According to DFT-PBEsol, Ca3BN4 (P4/mmm) has a volume of 14 Å³ per atom. At the DFT-r2SCAN level, monoclinic ScOF (P21/c) shows an electron effective mass of 3.41 electron masses. At the r²SCAN+rVV10, from the optical spectrum level, Ta4O5 (Cmmm, orthorhombic) shows a plasma energy of the free electrons of 3.44 eV. At the a learned potential, on a structure that the potential relaxed and DFT didn't level, PdCuBe3Al (R3m, rhombohedral) shows a volume by a learned potential, on a structure that it relaxed and DFT didn't of 10.39 Å³ per atom, a formation energy by a learned potential, on a structure that it relaxed and DFT didn't of -0.372 eV per atom and an energy above rivals by a learned potential, on a structure that it relaxed and DFT didn't of 13 meV per atom.